Simulation summary

formula, space group, theory, remark, ΔEf [eV/atom]
Sc₂GaBiO₆, Cm, WC, doubtful: it includes the strain energy of another functional's geometry, -2.50